DFT results

compound	space group	case	method	remark	result
gallium zinc oxide (amorphous, 5 Ga per 1 Zn)	-	O atom (bonded to 3 Ga; 3.73 Å from the defect) at interstitial H (charge -1; as a hydroxyl; nearest metals Zn at 2.2 Å, Ga at 2.6 Å, Ga at 2.7 Å, Ga at 2.8 Å and Ga at 2.9 Å)	r2SCAN meta-GGA	not checked against measurements; a learned potential made the glass; metals trap two of the electrons; includes a lasting rearrangement of the glass; without the cell's charged background, about 0.2 eV higher per unit of positive charge; with the core hole its sign may differ	initial-state O 1s binding-energy shift (relative to its element's mean in the defect-free film) 0.56 eV; initial-state O 1s binding-energy shift (relative to the same atom without the defect) -0.18 eV
AgLaP2S6 (monolayer, CuInP2S6-type)	-	search in a 2×1 supercell, lowest structure kept, polar-phase lattice, SG P1	r²SCAN+rVV10	not checked against measurements; only roughly relaxed, and may have returned to the polar or another known form	energy relative to the polar form -94 meV per 10-atom cell; magnitude of the electrostatic potential step across it 0.12 V; thickness between its outer atomic planes 4.03 Å
AlH(N(CH3)2)2 adsorbed on Al-terminated Ni2Al3(10-11)	-	-	rev-vdW-DF2	-	shortest bond from adsorbate Al to surface Al 2.56 Å; shortest bond from adsorbate N to surface Al 2.02 Å; longest Al-N bond length within the adsorbate 2.01 Å; longest C-N bond length within the adsorbate 1.49 Å; Al-H bond length within the adsorbate 1.61 Å
AlN with an amorphous structure	-	reaction Al-N + CH3OH → Al-OCH3 + H-N of one molecule with one Al-N bond, at one 1.9 Å bond picked for a low transition state, with the attacked Al bonded to 4 N, and the leaving N to 5 Al at angles of 85°, 96°, 104° and 133° to the bond	PBE0-D3(BJ) on r²SCAN+rVV10 geometries	the same calculation in r2SCAN+rVV10 missed its lab check on reaction energies; a learned potential made the glass; other bonds change too; the search is unsure in glasses with a metal; the attacked bond doesn't fully break	reaction energy (from the free gas and the empty glass, negative if favourable) 2.28 eV
hydrogen-passivated Si0.5Ge0.5(100)-2×1 surface with a single H bonded to every dimer atom	-	etch step (*Si)GeH3 + *Ge-H → *Si + *Ge + GeH4(g) (GeH4 leaving, with a neighbour's H; once the site has reacted with 2 H2), Ge site with initial Ge-H bond lengths of 1.53, 1.53 and 1.54 Å and Ge-Si of 2.40 Å, cleavage of the 2.40 Å bond, 1.22 nm² surface cell	r²SCAN+rVV10	may include the relief of strain in an etched pit; one random arrangement of the alloy	change in the cell's outward dipole (after the step, with any gaseous product gone, from the surface before the step) -0.02 e Å
gallium zinc oxide (amorphous, 1 Ga per 2 Zn)	-	Ga atom (neighbours O at 1.82, 1.85 and 1.89 Å; H at 1.55 Å; nearest metal Zn at 2.97 Å; 1.55 Å from the defect) at an O vacancy holding two H (charge 0; as two H on metals; the missing O was bonded to 2 Ga and 1 Zn; nearest metals Zn at 1.7 Å, Ga at 2.3 Å, Ga at 2.3 Å, Zn at 3.4 Å and Ga at 3.4 Å)	LAK on r²SCAN geometries	such values missed their lab check; a learned potential made the glass	quadrupole coupling C_Q of ⁷¹Ga -18.1 MHz; field-gradient asymmetry η 0.67
C-type Y2O3	-	Al_i migration, path: the lowest for long-range travel, charge +1	HSE06 hybrid DFT	a rival form or path lies close; not checked against measurements	lowest principal value of the saddle's elastic dipole less the ground state's orientation average (positive if it expands the crystal) -1.6 eV; middle principal value of the saddle's elastic dipole less the ground state's orientation average (positive if it expands the crystal) 3.7 eV; highest principal value of the saddle's elastic dipole less the ground state's orientation average (positive if it expands the crystal) 15.5 eV
indium gallium oxide (amorphous, 1 In per 1 Ga)	-	In atom (bonded to 6 O; 3.50 Å from the defect) at interstitial H (charge -1; as H on metal; nearest metals Ga at 1.7 Å, In at 1.9 Å, Ga at 2.9 Å, Ga at 3.0 Å and In at 3.5 Å)	r2SCAN meta-GGA	not checked against measurements; a learned potential made the glass; usually not the lowest form at this charge; without the cell's charged background, about 0.2 eV higher per unit of positive charge; with the core hole its sign may differ	initial-state In 1s binding-energy shift (relative to its element's mean in the defect-free film) -0.21 eV; initial-state In 1s binding-energy shift (relative to the same atom without the defect) -0.03 eV
surface-hydroxylated m-HfO2(-111) (2.3 OH_t and 2.3 OH_br per nm²)	-	C atom (in C2H7HfNO; bonded to 3 H and N; one of 2 alike) of the adsorbed product of the step (O)2Hf(NMe2)2* + H2O → (O)2Hf(NMe2)(OH)* + HNMe2 (earlier: Hf(NMe2)4 binds at O-H and loses NMe2 as HNMe2, then the grafted group loses NMe2 as HNMe2 to another O-H), coverage = 0.76/nm2	r²SCAN ΔSCF on r²SCAN+rVV10 geometries	not checked against measurements; the product may have lower forms	core-level C 1s binding-energy shift (relative to C bonded to 3 H and N in gaseous Hf(NMe2)4, a mean over 8 such atoms) -0.40 eV; initial-state part of the C 1s shift (relative to C bonded to 3 H and N in gaseous Hf(NMe2)4, a mean over 8 such atoms) 0.58 eV; final-state (screening) part of the C 1s shift (relative to C bonded to 3 H and N in gaseous Hf(NMe2)4, a mean over 8 such atoms) -0.98 eV
hexagonal La2O3	P-3m1	Ge on La's site next to N on O's site, charge +2, at a 4-fold site of O, C1 symmetry, further mode above the host's phonon bands: the only one calculated, largest on an O with 1 Ge, 3 La, 5 O and 1 N as neighbours	r2SCAN meta-GGA	the defect has a further local mode, which wasn't calculated	harmonic wavenumber 706 cm-1
Ag/1T-ZrS2 monolayer (single adatom)	-	-	transition-state theory on HSE06//r²SCAN+rVV10 with r²SCAN+rVV10's prefactor	the same calculation in r2SCAN+rVV10 missed its lab check on barriers; the program warned about an electronic state; may depend on the cell and k-mesh	rate per path of hopping in the easiest direction (25 °C) 4.2e+10 s⁻¹; rate per path of hopping in the easiest direction (100 °C) 9e+10 s⁻¹
diamond (C)	-	Os_C center, charge +1, spin 1/2, about D2d symmetry, nucleus: C with 4 C at 1.54 to 1.56 Å, 2.97 Å from the atom with the most spin, mean of 4 alike	HSE06 hybrid DFT	-	principal ¹³C hyperfine value (smallest in size) 0.39 MHz; principal ¹³C hyperfine value (middle in size) -1.73 MHz; principal ¹³C hyperfine value (largest in size) -1.86 MHz; core-polarization part of the isotropic ¹³C hyperfine coupling 0.10 MHz
elementary step cyclo[CH(SiCl3)CHCHCHCH]_ads → cyclo[CH(SiCl2)CHCHCHCH]_ads + Cl_ads at the Si-terminated Mo5Si3(110) surface	-	-	harmonic transition-state theory on RPBE//rev-vdW-DF2	-	log10 of the forward rate constant in s⁻¹ (200 °C) -0.7; log10 of the forward rate constant in s⁻¹ (300 °C) 1.7; log10 of the forward rate constant in s⁻¹ (400 °C) 3.4; log10 of the backward rate constant in s⁻¹ (300 °C, per site at unit coverages) -4.8; log10 of the reaction probability per collision from the gas (300 °C) -15.7
reaction Co(acac)2* → Co(CH3C(O)CHC(CH2)O)(acac)* + H* on Co/Si-terminated CoSi(100) precovered with 6.4 Cl per nm²	-	1.56 nm² cell, acac: acetylacetonate	r²SCAN+rVV10//rev-vdW-DF2	the same calculation in rev-vdW-DF2 missed its lab check on clean surfaces' barriers; the energy of spin polarization is rev-vdW-DF2's; the slab's lower magnetic state isn't used; may be off by tenths of an eV, from the treatment of spin; may be bound too weakly, as this method favours another spin; it binds differently on the clean surface	energy of the transition state less that on the clean surface, both relative to the gas 2.46 eV
H2* → 2 H* on Al/Sc-terminated Al3Sc(111) with 4.3 N(CH3)2 per nm² preadsorbed	-	1.16 nm² of surface per periodic cell	optB88-vdW//rev-vdW-DF2	the same calculation in rev-vdW-DF2 missed its lab check on clean surfaces' barriers	activation barrier from the adsorbed reactant 0.58 eV; reverse activation barrier from the separately adsorbed products 0.85 eV; energy of the transition state relative to the gas-phase reactant 0.25 eV
gas-phase ligand exchange between ZrF4 and GeH4 to form ZrHF3 and GeH3F	-	-	ωB97X-D3(BJ)	-	Zr-F distance (reacting bond in the first reactant) 1.90 Å; Zr-F Mayer bond order (reacting bond in the first reactant) 0.92; Hirshfeld charge on the Zr in the first reactant 1.06 e; Ge-H distance (reacting bond in the second reactant) 1.53 Å; Ge-H Mayer bond order (reacting bond in the second reactant) 0.96; Hirshfeld charge on the Ge in the second reactant 0.24 e